Simulation summary

Q: What does LDA give for CaZrO$_3$ perovskite (coherently strained (001) film, biaxial ε$_∥$ = -2%, P21/m symmetry, referred to pseudocubic axes with b ≥ a) (remark: the same calculation in PBEsol on the r2SCAN+rVV10 structure missed its lab check)?
A: The optical dielectric constant ε$_{opt}$ (E ∥ a) is 4.73, the b-axis optical permittivity is 4.62 and the high-frequency dielectric constant along c is 4.75.

Task: estimate the HSE06 + one-dimensional multiphonon theory result for a N-site vacancy in sinoite (disilicon dinitride oxide) (net spin moment: 1 μB for charge 0, 0 μB for charge -1) (remark: the same atoms are lower as another defect; such values missed their lab check badly, and real capture can be far faster).
Answer: direct non-radiative multiphonon capture cross-section for electrons at 300 K, defect initially in charge state 0 3.8e-20 cm², direct non-radiative multiphonon capture cross-section for electrons at 150 K, defect initially in charge state 0 1.6e-20 cm², direct non-radiative multiphonon capture cross-section for electrons at 450 K, defect initially in charge state 0 1.3e-19 cm², electron capture coefficient C$_n$ at 300 K by direct multiphonon capture, initial charge state 0 6.6e-13 cm³/s and E$_a$ of the electron capture cross section around 300 K, defect initially in charge state 0 0.06 eV

Q: What does HSE06 give for interstitial H near the interface of pseudomorphic Si0.5Ge0.5 on Si(001) (4.2 Å into the Si0.5Ge0.5 from interface 1, bonded to 2 Si at charge +1, bonded to 1 Si at charge -1) (remark: one site in one model; this method missed its lab check)?
A: The U_eff = E(q+1) + E(q−1) − 2E(q) at q = 0 is -0.41 eV.

Q: What does r²SCAN + spin-orbit coupling + Boltzmann transport with a constant mean free path give for C11b Ti$_2$Pd (DFT-r2SCAN optimised crystal structure) (remark: not checked against measurements)?
A: The transverse orbital magnetoresistance Δρ/ρ at Bλ = 100 T nm (averaged over three axes) is 0.48 %, the transverse orbital magnetoresistance Δρ/ρ at Bλ = 1000 T nm (averaged over three axes) is 19 %, the relative resistivity change from orbital motion in a longitudinal magnetic field, averaged over three axes at Bℓ = 100 T nm is 0.29 % and the relative resistivity change from orbital motion in a longitudinal magnetic field, averaged over three axes at Bℓ = 1000 T nm is 11 %.

Q: What does PBEsol (partly with r²SCAN force constants) + T-matrix and Boltzmann transport give for a Fe interstitial in MgO (magnesia) (1 × 10^20 defects per cm^3, each with charge +2 and 4 unpaired electrons, no phonon scattering by free carriers) (remark: the same calculation in r2SCAN missed its lab check on dopants that give free carriers; the defect's scattering is probably a little low; leaves out scattering by the defect's spin or reorientation)?
A: The κ$_{lat}$ at 300 K with boundary scattering (L = 20 nm) is 14.0 W m⁻¹ K⁻¹, the κ$_{lat}$ at 300 K with boundary scattering (L = 100 nm) is 19.9 W m⁻¹ K⁻¹ and the κ$_{lat}$ at 300 K with boundary scattering (L = 1000 nm) is 24.8 W m⁻¹ K⁻¹.

Task: estimate the HSE06 + Boltzmann transport with a constant mean free path result for tetragonal LaNiSi (space group I4$_1$md, no. 109) (DFT-r2SCAN optimised crystal structure) (remark: not checked against measurements).
Answer: transverse orbital magnetoresistance Δρ/ρ at Bλ = 100 T nm (averaged over three axes) 1.1 %, transverse orbital magnetoresistance Δρ/ρ at Bλ = 1000 T nm (averaged over three axes) 30 %, relative resistivity change from orbital motion in a longitudinal magnetic field, averaged over three axes at Bℓ = 100 T nm 0.39 % and relative resistivity change from orbital motion in a longitudinal magnetic field, averaged over three axes at Bℓ = 1000 T nm 9.3 %

Q: What does DD-r²SCAN give for substitutional Ir in Ge (germanium) (net spin moment: 1 μB for charge 0, 0 μB for charge -1) (remark: the spin is unsure)?
A: The mass-weighted lattice relaxation ΔQ between the 0 and -1 charge states is 3.46 amu^½ Å and the max. atomic displacement, 0/-1 is 0.14 Å.

Task: estimate the rev-vdW-DF2 result for H loss from adsorbed MoO(NH)Cl$_3$ to give MoONCl$_3$* and H* on β-Mo$_2$N(001) with Mo/N termination (remark: this method puts whole depositions too far uphill).
Answer: reaction energy relative to isolated adsorbed species, without coadsorbate interactions 0.56 eV

Task: estimate the LDA result for wurtzite Al0.75Sc0.25N with Y on 2.08% of the cation sites (stress-free, one quasi-random Al35Sc12YN48 cell) (remark: not checked against measurements).
Answer: unit-cell edge length a 3.215 Å and lattice parameter c 4.958 Å

Task: estimate the r²SCAN on r²SCAN+rVV10 geometries result for a Pbcn TiO$_2$ (001) slab model (α-PbO$_2$ prototype, 2 cation layers, no substrate) (pristine surface, indexed using lattice parameters 4.5, 5.5 and 4.9 Å) (remark: not checked against measurements; these methods wrongly put other TiO2 phases below rutile).
Answer: excess energy of the underlying bulk polymorph over bulk rutile (P42/mnm) -19.5 meV per cation

Q: What does r²SCAN give for an O atom (bonded to 2 Ga and 1 Zn; 3.68 Å from the defect) at interstitial H (charge +1; as a hydroxyl; nearest metals Zn at 2.6 Å, Ga at 2.7 Å, Zn at 2.8 Å, Zn at 2.8 Å and In at 2.9 Å) in non-crystalline In–Ga–Zn oxide with [In]:[Ga]:[Zn] = 5:1:6 (remark: such values missed their lab check; a learned potential made the glass)?
A: The oxygen-17 quadrupolar coupling C_Q is 5.08 MHz and the quadrupolar asymmetry parameter η$_Q$ is 0.17.

Q: What does LDA give for anatase TiO2 with 1 Pb for Ti and 2 Ta for Ti in 8 formula units (lowest arrangement found, stress-free, space group P2, the ideal anatase cell's axes a ≤ b) (remark: the same calculation in r2SCAN+rVV10 missed its lab check; functionals disagree on how polar it is; one mode may be slightly unstable)?
A: The a-axis soft-mode frequency is 224 1/cm, the soft-mode frequency along the b axis is 224 1/cm, the wavenumber of the soft transverse optical phonon polarised along c is 262 1/cm, the Δε$_{soft}$/ε$_{ion}$ along a is 0.15, the relative weight of the soft mode in the phonon part of the permittivity (E ∥ b) is 0.15 and the soft-mode fraction of the ionic dielectric constant along c is 0.24.